DFT results

[HSEsol] ThTe2Se (Cmcm): calculated E_gap = 0.00 eV
[evGW0] Na2HgO2 (I4/mmm): calculated E_gap = 3.59 eV
[HSE06] sodium bromide (NaBr2) (C2/m): calculated E_gap = 3.15 eV
[r2SCAN+rVV10] thallium(I) selenide (I422): calculated E_gap = 0.00 eV
[r2SCAN] Ba(CN)2 (R-3m): calculated E_gap = 4.66 eV
[r2SCAN] tantalum rhenium silicide (Ta2Re2Si) (P-3m1): calculated E_gap = 0.00 eV
[HSE06] thallium zinc fluoride (Tl3Zn2F7) (Cmmm): calculated E_gap = 4.49 eV
[HSE06] cesium lanthanum sulfide (CsLaS2) (P63/mmc): calculated E_gap = 3.41 eV
[HSE06] ordered In0.75Ga0.25Br (Pmma): calculated E_gap = 1.49 eV
[HSE06] magnesium indium aluminum telluride (MgInAlTe4) (I-4): calculated E_gap = 2.26 eV
[r2SCAN+rVV10] NaSiB (P63/mmc): calculated E_gap = 0.00 eV
[HSE06] TaBO4 (I41/a): calculated E_gap = 4.75 eV
[HSE06] Al3O4F (Cc): calculated E_gap = 7.46 eV
[r2SCAN] Co2Ge3Se8 (I-4): calculated E_gap = 0.84 eV
[DD-r2SCANH with spin-orbit coupling] KSb2F11 (P-1): calculated E_gap = 10.92 eV
[r2SCAN] intermetallic Ho3Mg3PtIn2 (P-62m) (remark: 4f levels left out): calculated E_gap = 0.00 eV
[r2SCANh] CuMnO(PO4) (C2/c): calculated E_gap = 1.56 eV
[r2SCAN] potassium palladium phosphide (KPd2P) (P4/nmm): calculated E_gap = 0.00 eV
[HSEsol] potassium zinc antimonide (KZnSb) (P63/mmc): calculated E_gap = 1.33 eV
[PBE] rubidium europium sulfide (RbEuS2) (R-3m): calculated E_gap = 0.00 eV
[r2SCAN+rVV10] BaSbO2(OH)3 (P1): calculated E_gap = 3.16 eV
[HSE06] cesium rubidium iodide (Cs2RbI3) (I4/mmm): calculated E_gap = 4.83 eV
[r2SCAN] Ta7Fe4Si2C7 (I4/mmm): calculated E_gap = 0.00 eV
[HSE06] Rb2SeBr6 (Fm-3m): calculated E_gap = 2.42 eV
[r2SCAN+rVV10] yttrium zinc indium sulfide (YZnInS4) (Imma): calculated E_gap = 0.91 eV
[r2SCAN] K2Ni3F9 (P-3m1): calculated E_gap = 0.00 eV
[r2SCAN] Nb2C (Pnma): calculated E_gap = 0.00 eV [expt.: NbC0.5 (alloy, orthorhombic): band gap 0 eV (a metal, no gap)]
[HSE06+D3] CsLa2Br4Cl (I4/mcm): calculated E_gap = 0.78 eV
[PBE0] TlLu(CO3)2 (R-3): calculated E_gap = 6.68 eV
[HSE06] zinc tetraphosphide (P41212): calculated E_gap = 1.55 eV
[HSE06] Rb2MgSiS4 (C2): calculated E_gap = 4.32 eV
[r2SCAN] Er2Rh3Zn (P-3m1) (remark: 4f levels left out): calculated E_gap = 0.00 eV